hydroxylated wz-ZnO(0001) (5.6 μ-OH nm⁻²), Zn atom (in CH3Zn; bonded to C, and to 2 O of the surface) of the adsorbed product of the step O-H* + ZnMe2 → O-ZnMe* + CH4, adsorbed at a surface density of 0.92 × 10¹⁴ per cm²; r²SCAN ΔSCF on r²SCAN+rVV10 geometries (remark: not checked against measurements; the slab has an unscreened polarization field; the product may have lower forms); core-level Zn 2p3/2 binding-energy shift (relative to Zn bonded to 2 C in gaseous ZnMe2) -3.83 eV; initial-state part of the Zn 2p3/2 shift (relative to Zn bonded to 2 C in gaseous ZnMe2) -2.52 eV; final-state (screening) part of the Zn 2p3/2 shift (relative to Zn bonded to 2 C in gaseous ZnMe2) -1.31 eV